Calculated properties

## Ce2Rh4Pt2B [P4/mmm], (113) surface
r2SCAN results
specific surface energy: 1.82 J/m^2

## NaLaNb2O7 [I-4m2], (001) surface
r2SCAN results
specific surface energy: 0.56 J/m^2